First-principles data

compound  symmetry  functional  result
Pb6O(BO3)3F  Pbcm  r²SCAN  electrons per atom (filled shells, O 2p) 4.9; band centre from the valence band top (filled shells, O 2p) -2.86 eV; electrons per atom (filled shells, F 2p) 5.6; band centre from the valence band top (filled shells, F 2p) -2.78 eV
Ba2 Ge1 Pd6 Zn1  C2/m, monoclinic  r²SCAN  electrons per atom (filled shells, Ge 4s) 1.5; band centre from the Fermi level (filled shells, Ge 4s) -9.07 eV; electrons per atom (filled shells, Ge 4p) 2.9; band centre from the Fermi level (filled shells, Ge 4p) -3.23 eV
Nb1 O4 Zr1  I4_1md, tetragonal  r²SCAN  electrons per atom (filled shells, Zr 4d) 1.7; band centre from the Fermi level (filled shells, Zr 4d) -6.60 eV; electrons per atom (filled shells, Nb 4d) 2.8; band centre from the Fermi level (filled shells, Nb 4d) -5.33 eV; electrons per atom (filled shells, O 2p) 4.9; band centre from the Fermi level (filled shells, O 2p) -5.82 eV
Ag1 As1 F6 Se3  C2/m, monoclinic  r2SCAN+rVV10  electrons per atom (filled shells, Ag 4d) 9.9; band centre from the valence band top (filled shells, Ag 4d) -2.64 eV; electrons per atom (filled shells, As 4s) 0.6; band centre from the valence band top (filled shells, As 4s) -11.63 eV; electrons per atom (filled shells, As 4p) 0.9; band centre from the valence band top (filled shells, As 4p) -7.87 eV